First-principles data

PBEsol predicts that delafossite InCuO2 (R-3m) (biaxially strained by -1% in the (10-10) plane) has an out-of-plane strain normal to (10-10) of 1.054 %.

PBEsol predicts that ordered Hf0.6Zr0.4O2 (R-3m) (biaxially strained by +1.5% in the (10-10) plane) has an out-of-plane strain normal to (10-10) of -1.575 %.

PBE predicts that ordered Ge0.7Si0.3 (R3m) (biaxially strained by +0.8% in the (10-10) plane) has an out-of-plane strain normal to (10-10) of -0.357 %.

PBEsol gives Cd4SeTe3 (R3m) (+1% biaxial strain in the (10-10) plane) an out-of-plane strain normal to (10-10) of -1.022 %.

PBE predicts that ZrHf2N2 (R-3m) (biaxially strained by +2.4% in the (10-10) plane) has an out-of-plane strain normal to (10-10) of -1.345 %.

PBE gives ordered Mg0.8Zn0.2O (R-3m) (biaxially strained by -3% in the (10-10) plane) an out-of-plane strain normal to (10-10) of 1.691 %.

PBE gives GeSiCSn (R3m) (biaxially strained by -2.4% in the (10-10) plane) an out-of-plane strain normal to (10-10) of 2.425 %.

r2SCAN predicts that delafossite-type TaCuN2 (biaxially strained by -0.8% in the (10-10) plane) has an out-of-plane strain normal to (10-10) of 0.473 %.

PBEsol predicts that ordered Sn0.25Ge0.75Te (R-3m) (biaxially strained by +2.4% in the (10-10) plane) has an out-of-plane strain normal to (10-10) of -1.730 %.

PBE predicts that PbSn (R-3m) (-1.5% biaxial strain in the (10-10) plane) has an out-of-plane strain normal to (10-10) of 3.267 %.